β-silicon nitride, technetium at the silicon position, charge q = +1, electron spin 1, symmetry ≈ Cs by DD-PBE0 on HSE06 geometries -> total spin population on the N atoms 0.52 electrons, total spin population on the Si atoms 0.09 electrons, total spin population on the Tc atoms 1.39 electrons
silicon (Si) (Fd3̄m), tantalum replacing silicon at the Shockley partial of 90° character, Burgers vector 1/6⟨112⟩, line along ⟨110⟩, glide plane (111), core structure: glide set, with the single-period reconstruction, one defect per 15.4 Å of line by HSE06 on r2SCAN geometries (remark: the same calculation in r2SCAN missed its lab check; the clean core has a lower form, which was corrected for) -> binding energy to the dislocation in charge state 0 (positive = attractive) 1.78 eV, binding energy to the dislocation in charge state +1 (positive = attractive) 1.74 eV, binding energy to the dislocation in charge state -1 (positive = attractive) 1.92 eV
(110) face of bare molybdenum, ordered monolayer of the carboxylic acid C12H24O3 (R-COOH → RCOO* + ½ H2, R = 11-hydroxyundecyl), 4.77 × 10¹⁴ molecules/cm², 1 per cell by rev-vdW-DF2 (remark: this kind of calculation missed its lab check; such changes were mostly too negative; a carboxylate has bent over, and binds through its carbon too) -> ΔΦ -0.31 eV
cubic boron arsenide (F4̄3m), hydrogen interstitial defect next to beryllium at the boron position, charge 0, atom: Be with 1 H at 1.40 Å and 4 As at 2.10 to 2.44 Å, part of the defect by PBEsol ΔSCF on r2SCAN geometries (remark: such values missed their lab check, which had only other elements; one k-point can split like atoms by about 0.3 eV) -> ΔE_B(Be 1s) relative to Be_B (q = -1) 1.18 eV
amorphous Ga2O3, Ga atom (bonded to 4 O; 3.46 Å from the defect) at an O vacancy holding two H (charge +2; as one H on metal and a hydroxyl; the missing O was bonded to 3 Ga; nearest metals Ga at 1.9 Å, Ga at 2.3 Å, Ga at 2.5 Å, Ga at 2.7 Å and Ga at 2.9 Å) by HSE06 on r2SCAN geometries (remark: such values missed their lab check; a learned potential made the glass) -> ⁷¹Ga quadrupolar coupling constant C_Q 21.6 MHz
monoclinic hafnium oxide, indium at the hafnium position next to carbon at the oxygen position, charge 0, spin 1/2, on the O site with 3 Hf at a mean 2.08 Å, about C1 symmetry, nucleus: O with 3 Hf at 2.13 to 2.18 Å and 1 In at 2.42 Å, 2.87 Å from the atom with the most spin by r2SCAN on HSE06 geometries (remark: the sign means little, as η is near 1) -> ¹⁷O quadrupole coupling constant -0.52 MHz
F on O's site in amorphous InGaZnO4 of low density (4.75 g/cm³), at an O site originally bonded to Zn at 1.95 Å, Zn at 2.00 Å, Zn at 2.05 Å, In at 2.06 Å by DD-PBE0 (remark: a learned potential made the glass; not checked against measurements; one site in one model) -> Fermi level, counted upwards from the conduction band minimum, at which the ion takes two electrons and parts into a neutral O vacancy and a distant ion (charge +1) -0.01 eV
fluorinated (110) surface of rutile SnO₂ bearing 9.3 F atoms per nm², reaction Sn* + 4 F* + 3 HI(g) → Sn vacancy + SnFI3(g) + 3 HF(g) at a top Sn atom (originally bonded to 5 O and 1 F), lateral cell area of 1.29 nm² by RPBE//r2SCAN+rVV10 (remark: r2SCAN+rVV10 missed its lab check on which materials etch; sensitive to the slab's thickness) -> overall reaction energy per atom removed 0.77 eV
MgZnO₂ (Pmc2₁) with 12.5% Zr substitution for Mg (2.6×10²¹ cm⁻³), ordered alloy, periodic neutral dopants, undoped r2SCAN lattice, site symmetry m, no SOC by r2SCAN (remark: not checked against measurements) -> calculated host E_g without dopants 2.657 eV
solid Mn(C7H11)(CO)3 (C7H11 has SMILES C=C(C)[CH-]C(=C)C), molecular crystal, space group P21/m, 2 formula units per primitive cell by rev-vdW-DF2 (remark: this method missed its lab check on differences between like compounds) -> change in zero-point vibrational energy (ZPVE) upon sublimation -3.2 kJ mol⁻¹
tungsten substituting for aluminum at the Σ9 (221)[11̄0] symmetric tilt grain boundary in CsCl-type NiAl, solute concentration at the boundary of 1 atom/0.74 nm² by r2SCAN (remark: not checked against measurements; the cut leaves faces that lie above the crystal's plain ones) -> change in Griffith work of interfacial separation per solute atom (Rice-Wang, negative if embrittling), solute at the energetically preferred site on either fracture surface 0.10 eV, change in work of separation per unit area (solute at its most stable site on either fracture surface) 0.02 J m⁻², surface binding energy of the solute with respect to a substitutional site in bulk NiAl, most stable site on either fracture surface, negative for binding -0.69 eV
N diffusion along the coincidence interface of Rh(111) with TiN(001), 16:11 supercell match, relative rotation 4.3°, with the strain (2.4% and -0.8%) applied to TiN by PBEsol (remark: the same calculation in r2SCAN missed its lab check; an idealized interface) -> diffusion barrier of interstitial N along [1̄01] 1.25 eV, diffusion barrier of interstitial N along [12̄1] 1.25 eV